According to r2SCAN, a Ta interstitial in HfZrO₄ (P1̄, no. 2) (alloy with ordered site occupancies) (remark: this charge state isn't settled) has a nearest-neighbour distance dNN of Ta (neighbour: O), charge +3 of 2.03 angstrom.